Computed values

formula  space group  case  method  result
hexagonal Zr₆NiBi₂  No. 189  (213̄0) slab, spin polarisation off  DFT (r2SCAN)  E_surf 1.47 J/m^2
monoclinic K₃GaO₃  No. 12  (111̄) slab  DFT (r2SCAN)  E_surf 0.38 J/m^2
Mg3CdSe4  P-43m  gap: HSE06, wavelength: 589, thickness: 500  r²SCAN+rVV10 with independent particles and HSE06's gap, at long wavelengths  zero-frequency IPA refractive index n(0) 2.17; Δn(ω→0) in the IPA 0.000
monoclinic La₂O(CN₂)₂  No. 15  -  r²SCAN+rVV10  net spin moment 0.00 μ_B/atom
trigonal CaCd₂P₂  No. 164  -  ensemble Monte Carlo (on r²SCAN's valleys corrected by HSE06)  relative decrease in electron velocity between the peak-velocity field and twice that field at 600 K 6 %; peak drift velocity v_p of electrons at 600 K 0.827 10⁷ cm/s; field strength at which the electron drift velocity rises to 90% of its maximum (T = 600 K) 39 kV/cm; longitudinal electron mobility (∥ E, Monte Carlo, 600 K) 300 cm²/Vs; mean electron energy ⟨E⟩ (F = 100 kV/cm, T = 600 K) 0.356 eV; average electron velocity over the first 50 nm at 100 kV/cm and 600 K 1.09 10⁷ cm/s
orthorhombic BaY₂Te₄  No. 62  -  DFT (r2SCAN)  net spin moment 0.00 μ_B/atom
Hf4CN  P-3m1  (01-14) surface  DFT (r2SCAN)  WF 3.27 eV
GaAl3N4  Pm  -  DFT (r2SCAN)  electron-phonon coupling strength calculated with r2SCAN at a hole concentration of 0.1 per atom 0.31; logarithmic average frequency of the Eliashberg function α²F(ω) from r2SCAN with 0.1 doped holes per atom 35.4 meV; superconducting T_c from an anisotropic r2SCAN calculation at a hole concentration of 0.1 per atom 0.2 K; superconducting T_c at 0.1 holes/atom (r2SCAN) 0.2 K
tetragonal ZrTa₂N  No. 139  -  r²SCAN, harmonic  lowest zone-centre optical mode frequency calculated with r2SCAN (negative if imaginary) 138 cm⁻¹; highest q = 0 phonon frequency from the analytic part of the r2SCAN dynamical matrix 577 cm⁻¹; ω_min at cell-doubling q-points (r2SCAN, negative if imaginary) 75 cm⁻¹; largest imaginary phonon frequency (r2SCAN, given as negative, 0 if none) 0 cm⁻¹; maximum phonon energy ħω_max (r²SCAN) 646 cm⁻¹; avg. phonon freq. (DFT, r2SCAN) 245 cm⁻¹
monoclinic SmCOB  No. 8  (001) slab  DFT (r2SCAN)  E_surf 1.07 J/m^2
monoclinic Y₃S₄  No. 12  -  r²SCAN+rVV10  shear modulus G 47 GPa; modulus of elasticity in tension 117 GPa
Li2SrZn2Si2  R-3m  (0001) surface  DFT (r2SCAN)  E_surf 0.42 J/m^2
orthorhombic Y₂AuSi₃  No. 69  -  DFT (r2SCAN)  compression modulus 109 GPa
monoclinic cesium dihydrogen phosphite  No. 14  -  DFT (r2SCAN)  net spin moment 0.00 μ_B/atom
cubic Th₃In₂C  No. 213  (310) slab  DFT (r2SCAN)  E_surf 1.02 J/m^2
monoclinic Zr₂Ti₂C₃  No. 12  -  DFT (r2SCAN)  shear modulus G 140 GPa; modulus of elasticity in tension 336 GPa
tetragonal Y₅Sb₄S  No. 87  -  r²SCAN+rVV10  compression modulus 70 GPa
orthorhombic MnFe₇  No. 47  -  DFT (r2SCAN)  mass per unit volume 7.63 g/cc; energy relative to competing phases 66 meV atom⁻¹; cohesive energy 4.42 eV atom⁻¹; DOS at E_F 0.75 per eV per atom
Ca3Mg4In4  Immm  (121) surface  DFT (r2SCAN)  WF 3.69 eV
cubic ScCo₃C  No. 221  -  DFT (r2SCAN)  shear modulus G 92 GPa; modulus of elasticity in tension 236 GPa
Mg2CdZnS4  Pmn21  (120) surface  r²SCAN+rVV10  E_surf 0.65 J/m^2
Y2C2Te  C2/c  -  DFT (r2SCAN)  cell volume per atom 20.2 Å³/atom
hexagonal NaSrP  No. 189  -  DFT (r2SCAN)  calculated energy band gap 1.78 eV
trigonal ammonium hexafluorotitanate  No. 164  -  HSE06+D3  calculated E_g (direct) 7.29 eV; mass per unit volume 2.32 g/cc; energy relative to competing phases -59 meV atom⁻¹